DFT results

| Crystal | Case | Method | Remark | Mean bond length of Tm [Å] | Mean bond length of Hf [Å] | Mean bond length of O [Å] |
|---|---|---|---|---|---|---|
| tetragonal P42/nmc HfO2 with Tm substituting 12.5% of the cation sites and charge-compensating vacancies on 3.12% of the O sites | stress-free, one quasi-random Hf28Tm4O62 cell | r2SCAN+rVV10 | the tetragonal cell is distorted, and is tetragonal only on average | 2.301 | 2.137 | 2.154 |